First-principles data

According to r²SCAN, ordered Si-for-Mo substitution (1 per 16 Mo sites) in Mo (molybdenum) (Im-3m, cubic) (uncharged Mo15Si ordered cell, symmetry Pm-3m, pulled along [100] under uniaxial stress) has a transverse strain (along [010], at 1% tensile strain) of -0.3 %, a transverse strain (along [010], at 2.5% tensile strain) of -0.7 %, a transverse strain (along [010], at 5% tensile strain) of -1.3 %, a transverse strain (along [010], at 7.5% tensile strain) of -2.0 %, a transverse strain (along [010], at 10% tensile strain) of -2.8 % and a transverse strain (along [010], at 12.5% tensile strain) of -3.6 %.